Calculated properties

KNaC$_2$N$_2$ (space group Pmc2$_1$); r²SCAN (remark: doubtful: the cell and its end members may not have kept one structure); energy of mixing from KCN and NaCN in the Pnma structure 5.768 meV/atom